[MACE-MPA-0 (machine-learned potential)] PtAg7 in Fm-3m: isotropic aggregate VP = 3.558 km s⁻¹, shear sound speed (polycrystalline) = 1.700 km s⁻¹, θD from elastic constants = 219.1 K
[PET-MAD-S 1.6 (machine-learned potential)] Rb2TaBr6 in Fm-3m, on the lattice of Cs2TaBr6: isotropic aggregate VP = 1.953 km s⁻¹, shear sound speed (polycrystalline) = 1.156 km s⁻¹, θD from elastic constants = 116.7 K
[SevenNet-0 (machine-learned potential)] Ba1 O6 Sc1 Sr1 Ti1 in F-43m, cubic: isotropic aggregate VP = 6.857 km s⁻¹, shear sound speed (polycrystalline) = 3.696 km s⁻¹, θD from elastic constants = 515.2 K
[MACE-MPA-0 (machine-learned potential)] In2 O1 Y6 in Fm-3m, cubic: isotropic aggregate VP = 4.258 km s⁻¹, shear sound speed (polycrystalline) = 2.398 km s⁻¹, θD from elastic constants = 268.5 K
[MACE-MPA-0 (machine-learned potential)] Br1 Li6 O5 P1 in F-43m, cubic: isotropic aggregate VP = 6.486 km s⁻¹, shear sound speed (polycrystalline) = 3.598 km s⁻¹, θD from elastic constants = 529.3 K
[MACE-MPA-0 (machine-learned potential)] F6 Ga1 Mo1 in Fm-3m, cubic: isotropic aggregate VP = 6.500 km s⁻¹, shear sound speed (polycrystalline) = 3.341 km s⁻¹, θD from elastic constants = 441.4 K
[DFT (PBEsol)] Sr2CoPO6 in Fm-3m: isotropic aggregate VP = 7.275 km s⁻¹, shear sound speed (polycrystalline) = 4.078 km s⁻¹, θD from elastic constants = 618.0 K
[MACE-MPA-0 (machine-learned potential)] C1 Ga2 Ti6 in Fm-3m, cubic: isotropic aggregate VP = 6.275 km s⁻¹, shear sound speed (polycrystalline) = 3.184 km s⁻¹, θD from elastic constants = 430.7 K